r²SCAN predicts that SrZrSi2O7 (space group C2) (at 600 K) has a grain-interior phonon thermal conductivity parallel to a at 100 nm grain size of 2.1 W m-1 K-1, a lattice thermal conductivity along the b axis within a single 100 nm grain of 1.4 W m-1 K-1 and a c-axis lattice thermal conductivity of a single 100 nm grain of 2.0 W m-1 K-1. r²SCAN predicts that Na₅Tb₄Si₄O₁₆F (space group I4̄) (at 300 K) has a grain-interior phonon thermal conductivity parallel to a at 100 nm grain size of 1.3 W m-1 K-1, a lattice thermal conductivity along the b axis within a single 100 nm grain of 1.3 W m-1 K-1 and a c-axis lattice thermal conductivity of a single 100 nm grain of 1.7 W m-1 K-1. r²SCAN predicts that GdLu₃S₆ (space group P2₁/m) (at 300 K) has a grain-interior phonon thermal conductivity parallel to a at 100 nm grain size of 1.5 W m-1 K-1, a lattice thermal conductivity along the b axis within a single 100 nm grain of 3.2 W m-1 K-1 and a c-axis lattice thermal conductivity of a single 100 nm grain of 1.9 W m-1 K-1. r2SCAN+U predicts that Bi₂NiPtO₆ (space group R3) (at 600 K) has a grain-interior phonon thermal conductivity parallel to a at 100 nm grain size of 1.9 W m-1 K-1, a lattice thermal conductivity along the b axis within a single 100 nm grain of 1.9 W m-1 K-1 and a c-axis lattice thermal conductivity of a single 100 nm grain of 1.9 W m-1 K-1. r²SCAN predicts that Y₃InS₆ (space group Pnnm) (at 600 K) has a grain-interior phonon thermal conductivity parallel to a at 100 nm grain size of 0.70 W m-1 K-1, a lattice thermal conductivity along the b axis within a single 100 nm grain of 0.75 W m-1 K-1 and a c-axis lattice thermal conductivity of a single 100 nm grain of 1.3 W m-1 K-1. r²SCAN predicts that zinc germanium diarsenide (ZnGeAs₂) (space group P4̄m2) (at 600 K) has a grain-interior phonon thermal conductivity parallel to a at 100 nm grain size of 6.8 W m-1 K-1, a lattice thermal conductivity along the b axis within a single 100 nm grain of 6.8 W m-1 K-1 and a c-axis lattice thermal conductivity of a single 100 nm grain of 5.2 W m-1 K-1. r²SCAN predicts that NaAl(AsO4)F (space group C2/c) (at 300 K) has a grain-interior phonon thermal conductivity parallel to a at 100 nm grain size of 4.8 W m-1 K-1, a lattice thermal conductivity along the b axis within a single 100 nm grain of 4.5 W m-1 K-1 and a c-axis lattice thermal conductivity of a single 100 nm grain of 4.0 W m-1 K-1. r²SCAN predicts that beta-silver vanadium trioxide (space group Cm) (at 300 K) has a grain-interior phonon thermal conductivity parallel to a at 100 nm grain size of 0.88 W m-1 K-1, a lattice thermal conductivity along the b axis within a single 100 nm grain of 2.3 W m-1 K-1 and a c-axis lattice thermal conductivity of a single 100 nm grain of 0.77 W m-1 K-1. r²SCAN predicts that Gd₂Ti₄O₁₁ (space group C2/c) (at 600 K) has a grain-interior phonon thermal conductivity parallel to a at 100 nm grain size of 1.4 W m-1 K-1, a lattice thermal conductivity along the b axis within a single 100 nm grain of 2.1 W m-1 K-1 and a c-axis lattice thermal conductivity of a single 100 nm grain of 1.9 W m-1 K-1. r2SCAN+U gives NiP₂O₇ (space group P2₁) (at 600 K) a grain-interior phonon thermal conductivity parallel to a at 100 nm grain size of 3.1 W m-1 K-1, a lattice thermal conductivity along the b axis within a single 100 nm grain of 2.0 W m-1 K-1 and a c-axis lattice thermal conductivity of a single 100 nm grain of 2.2 W m-1 K-1. r2SCAN+rVV10 gives Ba₂GaBiO (space group P2₁/m) (at 300 K) a grain-interior phonon thermal conductivity parallel to a at 100 nm grain size of 1.3 W m-1 K-1, a lattice thermal conductivity along the b axis within a single 100 nm grain of 2.0 W m-1 K-1 and a c-axis lattice thermal conductivity of a single 100 nm grain of 1.1 W m-1 K-1. r2SCAN+U gives Sr₁₀FeRu₄O₂₀ (space group I4/m) (at 300 K) a grain-interior phonon thermal conductivity parallel to a at 100 nm grain size of 2.7 W m-1 K-1, a lattice thermal conductivity along the b axis within a single 100 nm grain of 2.7 W m-1 K-1 and a c-axis lattice thermal conductivity of a single 100 nm grain of 2.2 W m-1 K-1. r2SCAN+U gives Mn₃Nb₆O₁₁ (space group P3̄m1) (at 300 K) a grain-interior phonon thermal conductivity parallel to a at 100 nm grain size of 6.8 W m-1 K-1, a lattice thermal conductivity along the b axis within a single 100 nm grain of 6.8 W m-1 K-1 and a c-axis lattice thermal conductivity of a single 100 nm grain of 5.0 W m-1 K-1. r2SCAN+rVV10 gives Mn2VS6 (space group C2/m) (at 300 K) (remark: metallic, and in good metals electrons carry most of the heat; the lattice part leaves out scattering by electrons, so may be too high) a grain-interior phonon thermal conductivity parallel to a at 100 nm grain size of 1.9 W m-1 K-1, a lattice thermal conductivity along the b axis within a single 100 nm grain of 4.2 W m-1 K-1 and a c-axis lattice thermal conductivity of a single 100 nm grain of 1.5 W m-1 K-1. r2SCAN+rVV10 predicts that Ag₂MnInSe₄ (space group I4̄) (at 300 K) (remark: metallic, and in good metals electrons carry most of the heat; the lattice part leaves out scattering by electrons, so may be too high) has a grain-interior phonon thermal conductivity parallel to a at 100 nm grain size of 0.70 W m-1 K-1, a lattice thermal conductivity along the b axis within a single 100 nm grain of 0.70 W m-1 K-1 and a c-axis lattice thermal conductivity of a single 100 nm grain of 0.66 W m-1 K-1. r²SCAN gives Na₂PtSe₂ (space group Cmc2₁) (at 300 K) a grain-interior phonon thermal conductivity parallel to a at 100 nm grain size of 3.6 W m-1 K-1, a lattice thermal conductivity along the b axis within a single 100 nm grain of 0.64 W m-1 K-1 and a c-axis lattice thermal conductivity of a single 100 nm grain of 0.52 W m-1 K-1. r2SCAN+rVV10 predicts that Ga2S3 (space group I41md) (at 600 K) has a grain-interior phonon thermal conductivity parallel to a at 100 nm grain size of 1.7 W m-1 K-1, a lattice thermal conductivity along the b axis within a single 100 nm grain of 1.7 W m-1 K-1 and a c-axis lattice thermal conductivity of a single 100 nm grain of 1.3 W m-1 K-1. r²SCAN gives indium orthoniobate (InNbO₄) (space group Pnc2) (at 300 K) a grain-interior phonon thermal conductivity parallel to a at 100 nm grain size of 6.5 W m-1 K-1, a lattice thermal conductivity along the b axis within a single 100 nm grain of 5.8 W m-1 K-1 and a c-axis lattice thermal conductivity of a single 100 nm grain of 4.3 W m-1 K-1. r2SCAN+rVV10 predicts that orthorhombic silicon diphosphide (space group Pnma) (at 600 K) has a grain-interior phonon thermal conductivity parallel to a at 100 nm grain size of 4.1 W m-1 K-1, a lattice thermal conductivity along the b axis within a single 100 nm grain of 24 W m-1 K-1 and a c-axis lattice thermal conductivity of a single 100 nm grain of 0.81 W m-1 K-1. r2SCAN+rVV10 predicts that Ba₂SnTe₂S₂ (space group P2₁/m) (at 600 K) has a grain-interior phonon thermal conductivity parallel to a at 100 nm grain size of 0.34 W m-1 K-1, a lattice thermal conductivity along the b axis within a single 100 nm grain of 0.39 W m-1 K-1 and a c-axis lattice thermal conductivity of a single 100 nm grain of 0.40 W m-1 K-1. r2SCAN+U gives CrMoF6 (space group R-3) (at 300 K) a grain-interior phonon thermal conductivity parallel to a at 100 nm grain size of 6.8 W m-1 K-1, a lattice thermal conductivity along the b axis within a single 100 nm grain of 6.8 W m-1 K-1 and a c-axis lattice thermal conductivity of a single 100 nm grain of 9.6 W m-1 K-1. r2SCAN+U predicts that Zn₂NiSeO₆ (space group C2/c) (at 600 K) has a grain-interior phonon thermal conductivity parallel to a at 100 nm grain size of 2.6 W m-1 K-1, a lattice thermal conductivity along the b axis within a single 100 nm grain of 3.6 W m-1 K-1 and a c-axis lattice thermal conductivity of a single 100 nm grain of 4.3 W m-1 K-1. r2SCAN+rVV10 gives SrY2Se4 (space group Cmcm) (at 300 K) a grain-interior phonon thermal conductivity parallel to a at 100 nm grain size of 2.1 W m-1 K-1, a lattice thermal conductivity along the b axis within a single 100 nm grain of 1.4 W m-1 K-1 and a c-axis lattice thermal conductivity of a single 100 nm grain of 1.3 W m-1 K-1. r2SCAN+U gives FeRuO₄ (space group P2₁/c) (at 300 K) a grain-interior phonon thermal conductivity parallel to a at 100 nm grain size of 9.3 W m-1 K-1, a lattice thermal conductivity along the b axis within a single 100 nm grain of 9.4 W m-1 K-1 and a c-axis lattice thermal conductivity of a single 100 nm grain of 10 W m-1 K-1. r²SCAN gives ordered Mg₀.₅Hg₀.₅S (space group I4̄2d) (at 300 K) a grain-interior phonon thermal conductivity parallel to a at 100 nm grain size of 0.85 W m-1 K-1, a lattice thermal conductivity along the b axis within a single 100 nm grain of 0.85 W m-1 K-1 and a c-axis lattice thermal conductivity of a single 100 nm grain of 0.83 W m-1 K-1. r²SCAN gives BaBi6O4(PO4)4 (space group P-1) (at 300 K) a grain-interior phonon thermal conductivity parallel to a at 100 nm grain size of 0.92 W m-1 K-1, a lattice thermal conductivity along the b axis within a single 100 nm grain of 0.75 W m-1 K-1 and a c-axis lattice thermal conductivity of a single 100 nm grain of 0.80 W m-1 K-1. r²SCAN predicts that RuAsO₄ (space group I4₁md) (at 300 K) has a grain-interior phonon thermal conductivity parallel to a at 100 nm grain size of 7.5 W m-1 K-1, a lattice thermal conductivity along the b axis within a single 100 nm grain of 7.5 W m-1 K-1 and a c-axis lattice thermal conductivity of a single 100 nm grain of 11 W m-1 K-1. r²SCAN predicts that TbPS (space group Pnma) (at 300 K) has a grain-interior phonon thermal conductivity parallel to a at 100 nm grain size of 4.9 W m-1 K-1, a lattice thermal conductivity along the b axis within a single 100 nm grain of 6.2 W m-1 K-1 and a c-axis lattice thermal conductivity of a single 100 nm grain of 2.0 W m-1 K-1. r2SCAN+rVV10 predicts that ThPo₂Br₂ (space group C2/m) (at 300 K) has a grain-interior phonon thermal conductivity parallel to a at 100 nm grain size of 0.97 W m-1 K-1, a lattice thermal conductivity along the b axis within a single 100 nm grain of 0.69 W m-1 K-1 and a c-axis lattice thermal conductivity of a single 100 nm grain of 0.75 W m-1 K-1. r²SCAN gives BaRuIrO₆ (space group P312) (at 300 K) a grain-interior phonon thermal conductivity parallel to a at 100 nm grain size of 5.3 W m-1 K-1, a lattice thermal conductivity along the b axis within a single 100 nm grain of 5.3 W m-1 K-1 and a c-axis lattice thermal conductivity of a single 100 nm grain of 1.9 W m-1 K-1. r2SCAN+rVV10 gives Ag₂CuPTe₄ (space group I4̄) (at 300 K) a grain-interior phonon thermal conductivity parallel to a at 100 nm grain size of 0.49 W m-1 K-1, a lattice thermal conductivity along the b axis within a single 100 nm grain of 0.49 W m-1 K-1 and a c-axis lattice thermal conductivity of a single 100 nm grain of 0.39 W m-1 K-1. r2SCAN+rVV10 predicts that zinc aluminum telluride (ZnAl₂Te₄) (space group I4̄) (at 600 K) has a grain-interior phonon thermal conductivity parallel to a at 100 nm grain size of 1.9 W m-1 K-1, a lattice thermal conductivity along the b axis within a single 100 nm grain of 1.9 W m-1 K-1 and a c-axis lattice thermal conductivity of a single 100 nm grain of 2.0 W m-1 K-1.